Calculated properties

rhombohedral Cu1 Mg3 O4 [R3̄m, #166] by r2SCAN -> volume per atom 9.3 Å³/atom
rhombohedral Ga2 O6 Sb1 Sc1 [R3, #146], keeping the ScSbIn₂O₆ lattice by PBEsol (remark: doubtful) -> harmonic average of the effective mass of holes over crystal directions 5.821 m_e
hexagonal S2 Zr1 [P6₃mc, #186] by rVV10 -> volume per atom 23.4 Å³/atom
cubic Al1 C1 Zr3 [Pm3̄m, #221], +0.5% (001) biaxial strain by r2SCAN -> mass per unit volume 5.585 g cm⁻³, mean nearest-neighbor separation 2.450 Å, d_min(Zr–first shell) 2.254 Å, maximum first-shell Zr–neighbour separation r_max 2.271 Å, (001) out-of-plane strain -0.240 %
tetragonal Ge1 O4 Ti1 [I4̄, #82], biaxially strained by +1.5% in the (001) plane, cell otherwise fixed by BEEF-vdW (remark: doubtful) -> electron effective mass 3.93 m_e
tetragonal Pt1 Rh2 Sc3 [P4/mmm, #123], -1% (001) biaxial strain by r2SCAN (remark: doubtful: the k-mesh, or the interpolation on it, may be too coarse) -> volume per atom 16.8 Å³/atom
NaCu2AsSe4 [P-42m], on the lattice of AgCu2AsSe4 by PBEsol -> density of states N(E) averaged over approximately EF ± 0.2 eV 0.359 states/eV per atom
HfNi2Ru4Zn [Amm2], -2.25% biaxial strain in the (001) plane by AM05 -> density of states N(E) averaged over approximately EF ± 0.2 eV 0.911 states/eV per atom
orthorhombic O4 Sc1 Ta1 [Cmmm, #65] by PBEsol -> bulk modulus K 203 GPa
monoclinic Fe1 Si1 [P2₁/c, #14], uniaxial strain ε = -0.8% along [100] by r2SCAN -> magnetic moment per atom 0.48 μB/atom; vs experiment: unstrained Fe1 Si1 (phase not stated): saturation moment per atom 0.1 μB (5 K, disordered alloy, per Fe atom, magnetisation measurements)
palmierite-type K₂PbMo₂O₈, keeping the Tl₂PbMo₂O₈ lattice by r2SCAN -> mean nearest-neighbor separation 1.973 Å, mean K-site bond distance (CN = 4) 2.810 Å
cubic Pd1 Te1 [Fm3̄m, #225], biaxially strained by +1.5% in the (001) plane, cell otherwise fixed by optB88-vdW -> density of states N(E) averaged over approximately EF ± 0.2 eV 0.680 states/eV per atom, average electron speed at the Fermi level 8.885 10⁵ m/s, total energy per atom referenced to zero strain 6.932 meV/atom, mean in-plane stress (negative in compression) 3.041 GPa
tetragonal Al4 Ca2 Ga3 Li1 [P4̄m2, #115] by PBEsol -> density of states N(E) averaged over approximately EF ± 0.2 eV 0.229 states/eV per atom
orthorhombic Ge3 Ir1 Pt5 [Amm2, #38] by PBEsol -> formation energy -0.30 eV atom⁻¹
sudburyite (PdSb) [P6₃/mmc, #194] by PET-MAD-S 1.6 (machine-learned potential) -> isotropic shear modulus μ (Hill approximation) 21.13 GPa, Young's modulus E in the Hill approximation 58.91 GPa, νH 0.394, polycrystalline longitudinal elastic wave velocity vl 3.641 km/s, S-wave velocity of the polycrystalline material 1.524 km/s, θD from the mean sound velocity 186.5 K
monoclinic S5 Se5 Sn3 Ti2 [Cm, #8] by LDA (remark: doubtful: it includes the strain energy of another functional's geometry) -> formation energy -0.73 eV atom⁻¹